compound; symmetry; functional; shear modulus G [GPa]; modulus of elasticity [GPa]
BaHfTi3N5; Cmcm, orthorhombic; r2SCAN; 69; 180
LaRh2Si2; I4/mmm, tetragonal; r2SCAN; 83; 205
HfTe; I41md, tetragonal; r²SCAN+rVV10; 58; 149
beryllium silicon nitride; Pca21, orthorhombic; r2SCAN; 189; 447